| Compound | Case | Method | Remark | Result |
|---|---|---|---|---|
| fluorinated silica glass (SiOF) at 7 at.% F (simulated as Si36F8O68) | one NO molecule, at the bottleneck of one simulation cell, centered 2.49 Å from the nearest atom of the unperturbed glass, shortest guest–host contact N···F 2.58 Å | transition-state theory on r2SCAN+rVV10 | not checked against measurements; the glass is a bond-switching model; the search can miss sites where the gas takes an electron or reacts; uncertain by an order of magnitude or more; a real film may be far more permeable | log10 of the permeability in mol/(m s Pa) (that cell's, dilute gas, 25 °C) -15.4; log10 of the permeability in mol/(m s Pa) (that cell's, dilute gas, 200 °C) -15.2; log10 of the permeability in mol/(m s Pa) (that cell's, dilute gas, 400 °C) -15.0; log10 of the permeability in mol/(m s Pa) (that cell's, dilute gas, 900 °C) -14.7 |
| TaHCp2 adsorbed on Si-terminated TaSi2(10-12) | - | RPBE//rev-vdW-DF2 | the same calculation in rev-vdW-DF2 missed its lab check | formation energy (against Ta(s), CH4(g) and H2(g)) 12.08 eV |
| amorphous In-Zn oxide (In:Zn = 1:5) | In atom (bonded to 5 O at 2.04 to 2.60 Å), defect-free, quenched sample 1 | HSE06 on r2SCAN geometries | such values missed their lab check, which had only other elements; a learned potential made the glass | quadrupole coupling C_Q of ¹¹⁵In 298 MHz |
| gas-phase dissociative ionization e⁻ + SiH2Ph → SiHPh + H⁺ + 2 e⁻ | - | ωB97M-V//ωB97X-D3(BJ) | not checked against measurements | thermochemical threshold energy at 0 K 16.12 eV |
| Si dangling bond (backed by three N) near the interface of SiO2 on Si3N4 (model 2) | 2.4 angstroms inside the Si3N4 (amorphous) from interface 2 | hybrid DFT (HSE06) | one site in one model; this method missed its lab check | transition level above valence band of amorphous Si3N4 (+1/0) 1.12 eV; transition level above valence band of amorphous Si3N4 (0/-1) 2.55 eV |
| Al(N(CH3)2)2(CH3) adsorbed on Al-terminated Al3Ti(110) | - | detailed balance with unit sticking on RPBE//rev-vdW-DF2 | the same calculation in rev-vdW-DF2 missed its lab check on binding energies | log10 of the desorption rate constant in s⁻¹ (200 °C) 9.7; log10 of the desorption rate constant in s⁻¹ (300 °C) 11.5; log10 of the desorption rate constant in s⁻¹ (400 °C) 12.8 |
| CH3C(N)NC adsorbed on the Al/Co termination of CoAl(110) | - | optB88-vdW//rev-vdW-DF2 | the same calculation in rev-vdW-DF2 missed its lab check; the program warned about an electronic state | formation energy (against CH4(g), NH3(g) and H2(g)) 3.20 eV |
| clean TiN (100) facet | reaction [C5H7O2]* + WF6 → F* + [C5H7O2]WF5* at a full inhibitor layer of acetylacetone (enol) (bound by Hacac → C5H7O2* + ½ H2; 3.4 per nm²), less one molecule per cell,, 1.78 nm² surface unit cell, gas-phase pressure of 10 Pa | transition-state theory on rev-vdW-DF2//r2SCAN+rVV10 | not checked against measurements; from a constrained structure, not a true saddle; its electronic state is in doubt; the adsorbed precursor is ionized, so this holds only at about one per cell; with estimated vibrations | log10 of the rate constant of the reaction from the adsorbed state in s⁻¹ (400 °C) 5.1 |